DFT results

When O-substituted wurtzite Al0.75Sc0.25N (anion-site fraction 6.25%) with compensating cation vacancies (cation-site fraction 2.08%) ((0001)-oriented film at 0% biaxial strain, single Al35Sc12N45O3 special quasirandom structure) is calculated with r2SCAN+rVV10, the mean in-plane Born effective charge of Al (plane normal to c) is 2.61 e, the mean Z*∥(Al), parallel to c is 2.71 e, the mean in-plane Born effective charge of Sc (plane normal to c) is 3.01 e, the mean Z*∥(Sc), parallel to c is 3.26 e, the mean in-plane Born effective charge of N (plane normal to c) is -2.69 e and the mean Z*∥(N), parallel to c is -2.79 e. When an O atom (neighbours Zn at 2.06 Å (which has 5 O), In at 2.12 Å (4 O), In at 2.19 Å (5 O), In at 2.26 Å (6 O); 2.67 Å from the defect) at an O vacancy (charge +1; the missing O was bonded to 3 In; nearest metals In at 2.1 Å, In at 2.2 Å, In at 2.3 Å, Ga at 3.0 Å and Ga at 3.4 Å) in amorphous In-Ga-Zn oxide (In:Ga:Zn = 3:2:1) is calculated with r²SCAN (remark: not checked against measurements; a learned potential made the glass; it may ionize in a larger cell; this form is never the stable one in HSE06), the ¹⁷O isotropic hyperfine coupling constant is -50.6 MHz, the principal value of A(¹⁷O) with the smallest magnitude is -39.3 MHz, the intermediate-magnitude ¹⁷O A-tensor principal component is -39.5 MHz and the principal value of A(¹⁷O) with the largest magnitude is -73.1 MHz. When adsorbed SiCl3OH on the Mo–Si-terminated t-MoSi2(110) surface (t = tetragonal) is calculated with optB88-vdW//rev-vdW-DF2 (remark: the same calculation in rev-vdW-DF2 missed its lab check), the adsorption energy E_ads (negative = bound) is -1.76 eV and the formation energy ΔEf with respect to gaseous H2O, SiH4, HCl and H2 is -5.16 eV. We ran r2SCAN+rVV10 on an N atom (bonded to H and 2 C; donating an H bond to F) of intact adsorbed imidazole on SiO2 (amorphous, 4.1 surface F per nm²) (surface concentration Γ = 0.69 nm⁻²) (remark: one small patch, and a learned potential made the glass; the surface is metastable, as it has a lower form) and found that its internuclear distance of the nitrogen-hydrogen bond is 1.01 Å, its d_min(N–C) is 1.33 Å, its longest N–C bond length is 1.37 Å, its H···F hydrogen-bond length (as donor) is 2.02 Å and its height above the topmost non-hydrogen atom of the adsorbate-free surface is -1.2 Å. We ran r2SCAN+rVV10 on a shorted capacitor of polar (Pca21) Hf0.5Zr0.5O2 (001) between RuAl(110) electrodes (6 cation planes thick, ordered alloy, CsCl-type RuAl strained to fit the film, abrupt single-domain model, polarization counted from cubic fluorite) (remark: not checked against measurements; the film is so thin that its interfaces distort its middle) and found that its ratio of the out-of-plane polarization in the middle of the film to that of the bulk is 100 %. When the gas-phase dissociation SeOBr → SeBr + O is calculated with CCSD(T)//ωB97X-D3(BJ) (remark: not checked against measurements), the bond strength (BDE, 0 K) is 3.82 eV. We ran r2SCAN-D4//ωB97X-D3(BJ) on gaseous W(C2Me2)(CO)4 (name: (2-butyne)tetracarbonyltungsten) (remark: not checked against measurements) and found that its vertical ionization energy is 7.61 eV, its adiabatic ionization energy (AIE) is 7.50 eV, its vertical electron affinity EA_v is 0.66 eV, its adiabatic electron affinity Eea is 1.13 eV and its VDE of the anion is 2.05 eV. We ran ωB97M(2)//PBE0-D3(BJ) on the gas-phase reaction Zr(MeCp)2Me(OMe) + HF → Zr(MeCp)2F(OMe) + CH4 (remark: not checked against measurements) and found that its ΔH(298 K) of reaction is -208.3 kJ/mol. When the gas-phase dissociative electron attachment e⁻ + HfMeF3 → HfF3⁻ + CH3 is calculated with ωB97M-V//ωB97X-D3(BJ) (remark: not checked against measurements), the thermochemical threshold Eth(0 K) is 2.26 eV. When gaseous CoF(NH2)⁻ (triplet, anion of: amidofluorocobalt) is calculated with ωB97X-D3(BJ), the Co partial atomic charge (Hirshfeld) is -0.14 e, the F partial atomic charge (Hirshfeld) is -0.45 e, the stockholder (Hirshfeld) charge on the amido ligand is -0.41 e, the Hirshfeld spin density on Co is 1.93, the Hirshfeld spin density on F is 0.04 and the net spin population on the amido moiety in the Hirshfeld scheme is 0.03. When the reaction Ir(MeCp)* + O* → Ir(cyclo[C(CH2)CHCHCHCH])* + OH* on Ir(111) is calculated with optB88-vdW//rev-vdW-DF2 (remark: the same calculation in rev-vdW-DF2 missed its lab check; the barrier may be too low, as DFT didn't follow the whole path), the energy barrier measured from the isolated adsorbed reactants is 1.29 eV. When an unsupported 5-cation-layer (111) slab cleaved from ferroelectric o-HfO2 (Pca21) (polar axis along c, 3 HCl adsorbed on each surface per 45 Å² cell) is calculated with r2SCAN on r2SCAN+rVV10 geometries (remark: not checked against measurements; includes the effect of the field from its faces' net charge), the surface excess energy per unit area relative to the parent crystal and gaseous HCl at 0 K, averaged over both sides is 0.100 J m⁻², the E − E_ref (ref.: bulk monoclinic P21/c with isolated HCl at 0 K) is 89.6 meV per cation and the average adsorption energy E_ads per HCl molecule, referenced to the clean slab (negative if favourable) is -1.310 eV. When Ruddlesden-Popper Sr3Hf2O7 ((001) film at +2% biaxial strain, space group Cmc21, the ideal Ruddlesden-Popper cell's axes a ≤ b) is calculated with PBEsol on r2SCAN+rVV10 geometries (remark: this method missed its lab check), the optical relative permittivity parallel to a is 4.21, the high-frequency relative permittivity ε∞ in the b direction is 4.21 and the high-frequency dielectric constant along c is 4.18. When the I2 stacking fault on (0001) in ZnO [#186] (εxx = εyy = +2%, with x and y in the plane) is calculated with r²SCAN, the expansion normal to the fault plane is 0.052 Å and the electron potential-energy step across the fault, towards the cation face is -0.276 eV. When the reaction Si-F + HCl → Si-Cl + HF of one molecule with one Si-F bond in fluorinated silica glass (SiOF) at 7 at.% F (simulated as Si36F8O68) (one typical 1.58 Å bond, first coordination shell of the target Si: 1 × F at 1.58 Å and 3 × O at 1.60, 1.60, 1.62 Å, leaving F 1-fold coordinated by Si) is calculated with rev-vdW-DF2 on r2SCAN+rVV10 geometries (remark: the same calculation in r2SCAN+rVV10 missed its lab check on reaction energies; the glass is a bond-switching model), the energy of reaction (referenced to the free gas and pristine glass, with the byproduct desorbed to the gas phase, negative when favorable) is 0.59 eV. When RhBe [Pm-3m] (r2SCAN structure) is calculated with r2SCAN+SOC + Boltzmann transport with a constant relaxation time (remark: the same calculation in r2SCAN missed its lab check on Hall coefficients for a constant mean free path), the ordinary RH (295 K, B → 0) is 1.13 ×10⁻¹⁰ m³/C. When one N2 molecule in SiCO glass without hydrogen (carbon content 9 at.%, represented by Si42C10O64) (transition state at a single cell's bottleneck: centre to nearest atom of the empty glass 2.44 Å, ring composition 9 Si and 9 O, shortest guest–glass separation N···O 2.56 Å) is calculated with r2SCAN+rVV10 (remark: the glass is a bond-switching model; for the intact gas, which may also react with the glass), the net charge of the molecule from Bader analysis is -0.01 e, the bond length of the molecule is 1.111 Å, the maximum displacement d_max of any glass atom is 0.21 Å and the deformation energy of the glass is 0.13 eV. When the rupture of the Si–N linkage of Si(OH)F2–NHSiH3 (a molecular model of silicon nitride) by HF and H3O⁺ acting together in water (with 3 extra waters treated explicitly, 1 mol L⁻¹ preassembled etchant, via an associative path other than the lowest path identified) is calculated with ωB97M-V/C-PCM//B3LYP-D4 (remark: this method missed its lab check; rough, as a constrained structure stands in for a saddle; ωB97M-V's Si-N barriers are far below those from measured etch rates), the effective activation Gibbs energy at 25 °C (maximum rise above the lowest preceding minimum, reactants included) is 62.9 kJ/mol. We ran LDA on r2SCAN+rVV10 geometries on an unsupported 2-cation-layer (111) slab cleaved from ferroelectric o-ZrO2 (Pca21) (bulk P ∥ c, clean slab) (remark: not checked against measurements; includes the effect of the field from its faces' net charge) and found that its surface excess energy per unit area relative to the parent crystal, averaged over both sides is 1.409 J m⁻² and its energy above the bulk monoclinic (P21/c) polymorph is 1045.9 meV per cation. We ran B2GP-PLYP-D3(BJ)//ωB97X-D3(BJ) on the gas-phase dissociation Zr(OMe)4(OH2) → Zr(OMe)4 + H2O (remark: not checked against measurements) and found that its bond strength (BDE, 0 K) is 0.37 eV. When an O atom (bonded to 1 In, 1 Ga and 2 Zn; to 1 Ga and 2 Zn without the defect; 3.06 Å from the defect) at interstitial H (charge +1; as a hydroxyl; nearest metals Zn at 2.3 Å, Zn at 2.5 Å, In at 2.7 Å, Ga at 2.9 Å and Ga at 3.0 Å) in amorphous mixed oxide of indium, gallium and zinc in the atomic proportions 2:2:1 is calculated with r²SCAN (remark: such values missed their lab check; a learned potential made the glass; includes a lasting rearrangement of the glass; the sign means little, as η is near 1), the ¹⁷O quadrupolar coupling constant C_Q is 2.27 MHz and the quadrupole asymmetry parameter η is 0.93. When the balanced reaction Mo(PF3)6(g) + 6 H2O2(g) ⟶ Mo(s) + 6 H2O(g) + 6 POF3(g) is calculated with ωB97M-V with measured sublimation enthalpies (remark: this method missed its lab check), the heat of reaction at 298 K (ΔH) is -21.70 eV. We ran transition-state theory on r2SCAN-D4//PBE0-D3(BJ) on the gas-phase reaction Mo(EtCp)(CO)2(NO) + H2 → MoH(CO)2(NO) + EtCpH (remark: not checked against measurements; the saddle lies below the separated products; oxidative addition wasn't searched) and found that its decadic logarithm of the rate per molecule (s⁻¹) at T = 200 °C with 100 Pa of the co-reactant is -23.2, its decadic logarithm of the rate per molecule (s⁻¹) at T = 300 °C with 100 Pa of the co-reactant is -17.3 and its decadic logarithm of the rate per molecule (s⁻¹) at T = 400 °C with 100 Pa of the co-reactant is -13.3. We ran r²SCAN on As incorporated on the B sublattice in Al7BN8 [#8] (chemically ordered alloy) (remark: this charge state isn't settled) and found that its distance between As and its nearest neighbor N in the -4 charge state is 1.98 Å and its displacement of As from the lattice site in charge state -4 is 0.21 Å. When an O atom (bonded to 1 In and 2 Ga; 3.46 Å from the defect) at an O vacancy holding two H (charge +2; as one H on metal and a hydroxyl; the missing O was bonded to 1 Ga and 3 Zn; nearest metals Zn at 1.8 Å, Zn at 1.9 Å, Zn at 2.1 Å, Ga at 2.4 Å and In at 3.4 Å) in amorphous mixed oxide of indium, gallium and zinc in the atomic proportions 1:2:1 is calculated with LAK on r2SCAN geometries (remark: such values missed their lab check; a learned potential made the glass), the ¹⁷O quadrupolar coupling constant C_Q is 3.20 MHz. We ran ωB97X-D3(BJ) on gaseous GeMe3(NHtBu) (name: (tert-butylamino)trimethylgermane) and found that its zero-point energy is 6.798 eV. We ran r2SCAN-D4//ωB97X-D3(BJ) on the gas-phase dissociation 2-C5F8 → CF3CCCF2 + CF3 (parent molecule: octafluoro-2-pentyne) (remark: not checked against measurements) and found that its bond strength (BDE, 0 K) is 3.11 eV. When an O atom (bonded to 1 In and 2 Ga at 1.86 to 2.10 Å) in non-crystalline In-Ga oxide of metal composition In:Ga = 1:1 (undefected host, quenched structure no. 3) is calculated with HSE06 on r2SCAN geometries (remark: such values missed their lab check; a learned potential made the glass), the ¹⁷O quadrupolar coupling constant C_Q is 4.77 MHz. We ran r2SCAN+rVV10 on one Cl2 molecule in SiOCN (amorphous, 11 at% H, model formula Si40O40N18C10H14) (at one cell's bottleneck, in a ring of 11 Si, 1 C, 3 N and 7 O atoms, centred 2.12 Å from the nearest atom of the undisturbed glass, closest contact Cl to H 2.46 Å, at the transition state) (remark: the glass is a bond-switching model; for the intact gas, which may also react with the glass) and found that its highest harmonic frequency from the guest-only partial Hessian is 540 1/cm, its 2nd highest harmonic normal-mode frequency of the gas species with the glass network fixed is 180 1/cm, its rigid-host harmonic frequency ω of guest mode 3 (in descending order of frequency) is 150 1/cm, its 4th highest harmonic vibrational wavenumber of the guest in the rigid glass is 150 1/cm and its 5th highest harmonic vibrational wavenumber of the guest in the rigid glass is 110 1/cm. We ran r²SCAN on a Zn atom (bonded to 5 O; 2.41 Å from the defect) at interstitial H (charge -1; as a hydroxyl; nearest metals Zn at 2.4 Å, Zn at 2.5 Å, Zn at 2.6 Å, Zn at 2.8 Å and Ga at 2.8 Å) in non-crystalline Ga-Zn oxide of metal composition Ga:Zn = 2:1 (remark: such values missed their lab check; a learned potential made the glass; metals trap two of the electrons, and in HSE06 such forms are almost never as stable as charge +1; includes a lasting rearrangement of the glass) and found that its C_Q (e²qQ/h) of ⁶⁷Zn is 18.7 MHz and its quadrupole asymmetry parameter η is 0.31. We ran HSE06 on r2SCAN geometries (VASP) on substitutional Al on the In site at the (111) intrinsic stacking fault in InAs [#216] (in the q = 0 charge state) (remark: not checked against measurements) and found that its segregation energy at the site closest to the fault plane (negative = bound) is 0.008 eV and its E_seg at the most stable site near the fault, negative for binding is -0.005 eV. When H bound to a monovacancy in Al [#225] (H coordination: 3 Al, incl. E_f(vacancy), H source: H2 gas) is calculated with r2SCAN+rVV10 on rescaled r2SCAN geometries (remark: not checked against measurements), the E_sol (no ZPE) is 1.18 eV and the zero-point-corrected dissolution energy (zero-point term from r²SCAN) is 1.22 eV.